1. HgLi2GeTe4 (I-42m, No. 121): r2SCAN+rVV10 bulk modulus 31 GPa
2. Pd3NiSi4 (Pmc21, No. 26), (120) surface, no spin: r2SCAN work function 4.79 eV
3. Zr3Sr2N5 (R-3m, No. 166): r2SCAN surface energy of the lowest termination of the easiest face 0.97 J/m², work function of the lowest termination of the easiest face 1.67 eV
4. AuTlS2 (Pmmm, No. 47): HSE06 volume 26.5 Å³/atom